{"compound": "wurtzite GaN alloyed with Sc at 37.5% of the cation sites", "system": "zero pressure, one Ga₃₀Sc₁₈N₄₈ SQS, single-domain state", "method": "r2SCAN+rVV10", "remark": "not checked against measurements", "elastic tensor component C11 [GPa]": 280, "elastic tensor component C12 [GPa]": 142, "elastic tensor component C13 [GPa]": 128, "elastic tensor component C33 [GPa]": 217, "elastic tensor component C44 [GPa]": 76}
{"compound": "polar orthorhombic (Pca21) HfO2 with Yb on 6.25% of the cation sites and compensating vacancies on 1.56% of the O sites", "system": "stress-free, one quasi-random Hf30Yb2O63 cell, single domain, axis 1 the long one and 3 along the polarization as counted from fluorite", "method": "DFT-PBEsol", "remark": "not checked against measurements", "elastic tensor component C11 [GPa]": 375, "elastic tensor component C22 [GPa]": 383, "elastic tensor component C33 [GPa]": 380, "elastic tensor component C23 [GPa]": 129, "elastic tensor component C13 [GPa]": 119, "elastic tensor component C12 [GPa]": 150}
{"compound": "polar o-phase (Pca21) Hf₀.₅Zr₀.₅O₂ containing uncompensated O vacancies at a site concentration of 4.69%", "system": "σ = 0, Hf₁₆Zr₁₆O₆₁ SQS (one configuration), monodomain, direction 1 = longest axis, direction 3 = +P defined from the fluorite structure", "method": "DFT-HSE06", "remark": "not checked against measurements", "elastic tensor component C11 [GPa]": 364, "elastic tensor component C22 [GPa]": 390, "elastic tensor component C33 [GPa]": 358, "elastic tensor component C23 [GPa]": 122, "elastic tensor component C13 [GPa]": 105, "elastic tensor component C12 [GPa]": 144}
{"compound": "polar orthorhombic (Pca21) ZrO2 with Ce on 6.25% of the cation sites", "system": "(001) film at -3% biaxial strain, one quasi-random Zr30Ce2O64 cell, single domain, axis 1 the long one and 3 along the polarization as counted from fluorite", "method": "DFT-PBEsol", "remark": "not checked against measurements", "elastic tensor component C11 [GPa]": 438, "elastic tensor component C22 [GPa]": 372, "elastic tensor component C33 [GPa]": 405, "elastic tensor component C23 [GPa]": 158, "elastic tensor component C13 [GPa]": 150, "elastic tensor component C12 [GPa]": 211}
{"compound": "polar Pca2₁ phase of Hf₀.₅Zr₀.₅O₂ with 12.5 cat.% In and compensating vacancies on 3.12% of O sites", "system": "σ = 0, Hf₁₄Zr₁₄In₄O₆₂ SQS (one configuration), monodomain, direction 1 = longest axis, direction 3 = +P defined from the fluorite structure", "method": "DFT-PBEsol", "remark": "not checked against measurements", "elastic tensor component C11 [GPa]": 309, "elastic tensor component C22 [GPa]": 365, "elastic tensor component C33 [GPa]": 371, "elastic tensor component C23 [GPa]": 130, "elastic tensor component C13 [GPa]": 105, "elastic tensor component C12 [GPa]": 132}
{"compound": "Lu,Nb-codoped polar orthorhombic HfO₂ (Pca2₁) with 6.25% Lu and 6.25% Nb on the cation sites", "system": "σ = 0, Hf₂₈Lu₂Nb₂O₆₄ SQS (one configuration), monodomain, direction 1 = longest axis, direction 3 = +P defined from the fluorite structure", "method": "DFT (LDA)", "remark": "not checked against measurements", "elastic tensor component C11 [GPa]": 420, "elastic tensor component C22 [GPa]": 410, "elastic tensor component C33 [GPa]": 393, "elastic tensor component C23 [GPa]": 138, "elastic tensor component C13 [GPa]": 133, "elastic tensor component C12 [GPa]": 169}
{"compound": "polar Pca2₁ phase of Hf₀.₅Zr₀.₅O₂ with 6.25 cat.% Co and compensating vacancies on 3.12% of O sites", "system": "σ = 0, Hf₁₅Zr₁₅Co₂O₆₂ SQS (one configuration), monodomain, direction 1 = longest axis, direction 3 = +P defined from the fluorite structure", "method": "r2SCAN+rVV10", "remark": "not checked against measurements", "elastic tensor component C11 [GPa]": 357, "elastic tensor component C22 [GPa]": 379, "elastic tensor component C33 [GPa]": 389, "elastic tensor component C23 [GPa]": 132, "elastic tensor component C13 [GPa]": 115, "elastic tensor component C12 [GPa]": 146}
{"compound": "ZrO₂ doped with 12.5% Ta (cation-site basis) in the polar orthorhombic Pca2_1 phase, with 3.12% cation vacancies (cation-site basis) as charge compensation", "system": "σ = 0, Zr₂₇Ta₄O₆₄ SQS (one configuration), monodomain, direction 1 = longest axis, direction 3 = +P defined from the fluorite structure", "method": "DFT-PBEsol", "remark": "not checked against measurements", "elastic tensor component C11 [GPa]": 340, "elastic tensor component C22 [GPa]": 351, "elastic tensor component C33 [GPa]": 338, "elastic tensor component C23 [GPa]": 115, "elastic tensor component C13 [GPa]": 104, "elastic tensor component C12 [GPa]": 133}
{"compound": "wurtzite AlN alloyed with Ca and Zr at 8.33% and 8.33% of the cation sites, respectively", "system": "(0001)-oriented film at +2% biaxial strain, single Al₄₀Ca₄Zr₄N₄₈ special quasirandom structure, monodomain", "method": "DFT (LDA)", "remark": "not checked against measurements", "elastic tensor component C11 [GPa]": 299, "elastic tensor component C12 [GPa]": 125, "elastic tensor component C13 [GPa]": 118, "elastic tensor component C33 [GPa]": 225, "elastic tensor component C44 [GPa]": 105}
{"compound": "ZrO₂:(Ta,N) in the polar Pca2₁ phase, 12.5% cation-site Ta and 6.25% anion-site N", "system": "σ = 0, Zr₂₈Ta₄O₆₀N₄ SQS (one configuration), monodomain, direction 1 = longest axis, direction 3 = +P defined from the fluorite structure", "method": "DFT (LDA)", "remark": "not checked against measurements", "elastic tensor component C11 [GPa]": 412, "elastic tensor component C22 [GPa]": 406, "elastic tensor component C33 [GPa]": 396, "elastic tensor component C23 [GPa]": 142, "elastic tensor component C13 [GPa]": 133, "elastic tensor component C12 [GPa]": 166}
{"compound": "Lu,Ta-codoped polar orthorhombic ZrO₂ (Pca2₁) with 3.12% Lu and 3.12% Ta on the cation sites", "system": "σ = 0, Zr₃₀LuTaO₆₄ SQS (one configuration), monodomain, direction 1 = longest axis, direction 3 = +P defined from the fluorite structure", "method": "DFT-r2SCAN", "remark": "not checked against measurements", "elastic tensor component C11 [GPa]": 347, "elastic tensor component C22 [GPa]": 385, "elastic tensor component C33 [GPa]": 377, "elastic tensor component C23 [GPa]": 125, "elastic tensor component C13 [GPa]": 100, "elastic tensor component C12 [GPa]": 133}
{"compound": "polar orthorhombic (Pca21) HfO2 with uncompensated vacancies on 6.25% of the O sites", "system": "stress-free, Hf32O60 cell, single domain, axis 1 the long one and 3 along the polarization as counted from fluorite", "method": "DFT-PBEsol", "remark": "not checked against measurements", "elastic tensor component C11 [GPa]": 376, "elastic tensor component C22 [GPa]": 364, "elastic tensor component C33 [GPa]": 316, "elastic tensor component C23 [GPa]": 111, "elastic tensor component C13 [GPa]": 108, "elastic tensor component C12 [GPa]": 144}
{"compound": "polar orthorhombic (Pca21) Hf0.5Zr0.5O2 with Gd on 6.25% of the cation sites and compensating vacancies on 1.56% of the O sites", "system": "(001) film at +2% biaxial strain, one quasi-random Hf15Zr15Gd2O63 cell, single domain, axis 1 the long one and 3 along the polarization as counted from fluorite", "method": "DFT-r2SCAN", "remark": "not checked against measurements", "elastic tensor component C11 [GPa]": 204, "elastic tensor component C22 [GPa]": 347, "elastic tensor component C33 [GPa]": 341, "elastic tensor component C23 [GPa]": 104, "elastic tensor component C13 [GPa]": 59, "elastic tensor component C12 [GPa]": 59}
{"compound": "La,Ta-codoped polar orthorhombic HfO₂ (Pca2₁) with 6.25% La and 6.25% Ta on the cation sites", "system": "film orientation (001), biaxial strain -2%, alloy model: one Hf₂₈La₂Ta₂O₆₄ SQS, domain state: single, tensor axes: 1 = long axis, 3 = P direction from the fluorite reference", "method": "DFT (LDA)", "remark": "not checked against measurements", "elastic tensor component C11 [GPa]": 457, "elastic tensor component C22 [GPa]": 417, "elastic tensor component C33 [GPa]": 419, "elastic tensor component C23 [GPa]": 165, "elastic tensor component C13 [GPa]": 161, "elastic tensor component C12 [GPa]": 209}
{"compound": "wurtzite AlN co-doped with 25% Mg and 25% Hf on the cation sublattice, with the dopants restricted to every other basal plane", "system": "single-domain configuration, supercell of Al₂₄Mg₁₂Hf₁₂N₄₈, σ_ij = 0 for all components", "method": "r2SCAN+rVV10", "remark": "not checked against measurements", "elastic tensor component C11 [GPa]": 276, "elastic tensor component C12 [GPa]": 121, "elastic tensor component C13 [GPa]": 120, "elastic tensor component C33 [GPa]": 198, "elastic tensor component C44 [GPa]": 79}
{"compound": "wurtzite GaN alloyed with La at 8.33% of the cation sites", "system": "(0001)-oriented film at +1% biaxial strain, single Ga₄₄La₄N₄₈ special quasirandom structure, monodomain", "method": "DFT-r2SCAN", "remark": "not checked against measurements", "elastic tensor component C11 [GPa]": 288, "elastic tensor component C12 [GPa]": 114, "elastic tensor component C13 [GPa]": 96, "elastic tensor component C33 [GPa]": 320, "elastic tensor component C44 [GPa]": 83}
{"compound": "polar Pca2₁ phase of Hf₀.₅Zr₀.₅O₂ with 6.25 cat.% Ho and compensating vacancies on 1.56% of O sites", "system": "σ = 0, Hf₁₅Zr₁₅Ho₂O₆₃ SQS (one configuration), monodomain, direction 1 = longest axis, direction 3 = +P defined from the fluorite structure", "method": "DFT-HSE06", "remark": "not checked against measurements", "elastic tensor component C11 [GPa]": 349, "elastic tensor component C22 [GPa]": 395, "elastic tensor component C33 [GPa]": 393, "elastic tensor component C23 [GPa]": 129, "elastic tensor component C13 [GPa]": 105, "elastic tensor component C12 [GPa]": 137}
{"compound": "wurtzite ZnO alloyed with Li and In at 16.7% and 16.7% of the cation sites, respectively", "system": "zero pressure, one Zn₃₂Li₈In₈O₄₈ SQS, single-domain state", "method": "DFT (LDA)", "remark": "not checked against measurements; the gap is narrow, which makes responses unsure", "elastic tensor component C11 [GPa]": 170, "elastic tensor component C12 [GPa]": 105, "elastic tensor component C13 [GPa]": 95, "elastic tensor component C33 [GPa]": 137, "elastic tensor component C44 [GPa]": 34}
{"compound": "wurtzite Al₀.₆₇Sc₀.₃₃N alloyed with Zn and Ti at 4.17% and 4.17% of the cation sites, respectively", "system": "zero pressure, one Al₂₈Sc₁₆Ti₂Zn₂N₄₈ SQS, single-domain state", "method": "DFT-PBEsol", "remark": "not checked against measurements", "elastic tensor component C11 [GPa]": 286, "elastic tensor component C12 [GPa]": 149, "elastic tensor component C13 [GPa]": 134, "elastic tensor component C33 [GPa]": 168, "elastic tensor component C44 [GPa]": 93}
{"compound": "wurtzite Al0.67Sc0.33N with Lu on 12.5% of the cation sites", "system": "stress-free, one quasi-random Al26Sc16Lu6N48 cell, single domain", "method": "DFT-HSE06", "remark": "not checked against measurements", "elastic tensor component C11 [GPa]": 279, "elastic tensor component C12 [GPa]": 150, "elastic tensor component C13 [GPa]": 133, "elastic tensor component C33 [GPa]": 172, "elastic tensor component C44 [GPa]": 105}
{"compound": "wurtzite AlN alloyed with Mg and Si at 16.7% and 16.7% of the cation sites, respectively", "system": "(0001)-oriented film at +3% biaxial strain, single Al₃₂Mg₈Si₈N₄₈ special quasirandom structure, monodomain", "method": "DFT-PBEsol", "remark": "not checked against measurements", "elastic tensor component C11 [GPa]": 297, "elastic tensor component C12 [GPa]": 91, "elastic tensor component C13 [GPa]": 102, "elastic tensor component C33 [GPa]": 238, "elastic tensor component C44 [GPa]": 113}
{"compound": "wurtzite AlN with Mg and Hf substituting for 12.5% and 12.5% of all cations, respectively, and successively filling neighboring (0001) planes", "system": "single-domain configuration, supercell of Al₃₆Mg₆Hf₆N₄₈, σ_ij = 0 for all components", "method": "DFT (LDA)", "remark": "not checked against measurements", "elastic tensor component C11 [GPa]": 331, "elastic tensor component C12 [GPa]": 126, "elastic tensor component C13 [GPa]": 118, "elastic tensor component C33 [GPa]": 309, "elastic tensor component C44 [GPa]": 77}
{"compound": "Pca2_1 HfO₂:(La,Ce) with 12.5% La and 6.25% Ce on the cation sublattice and 3.12% charge-compensating V_O on the O sublattice", "system": "σ = 0, Hf₂₆La₄Ce₂O₆₂ SQS (one configuration), monodomain, direction 1 = longest axis, direction 3 = +P defined from the fluorite structure", "method": "DFT-HSE06", "remark": "not checked against measurements; the polar phase is strongly distorted", "elastic tensor component C11 [GPa]": 307, "elastic tensor component C22 [GPa]": 376, "elastic tensor component C33 [GPa]": 372, "elastic tensor component C23 [GPa]": 129, "elastic tensor component C13 [GPa]": 96, "elastic tensor component C12 [GPa]": 114}
{"compound": "polar o-phase (Pca21) ZrO₂ containing uncompensated O vacancies at a site concentration of 3.12%", "system": "single-domain (111)-oriented film, 0% biaxial strain, Zr₃₂O₆₂ supercell, axis 1 along the long axis, axis 3 along the polarization referenced to fluorite", "method": "DFT-PBEsol", "remark": "not checked against measurements", "elastic tensor component C11 [GPa]": 362, "elastic tensor component C22 [GPa]": 358, "elastic tensor component C33 [GPa]": 324, "elastic tensor component C23 [GPa]": 117, "elastic tensor component C13 [GPa]": 111, "elastic tensor component C12 [GPa]": 149}